Task: estimate the the bands' velocities (r2SCAN, with PBEsol's spin-orbit correction) result for Y3As2Te (Immm) (spin-orbit: if heavy).
Answer: Drude plasma frequency from r2SCAN, SOC-corrected where applicable 4.02 eV

Q: What does r2SCAN give for Ca3MoO6 (R-3)?
A: The ρ is 3.76 g cm⁻³, the energy relative to the most stable decomposition products is -1 meV/atom and the cohesive energy (E_coh) is 5.83 eV/atom.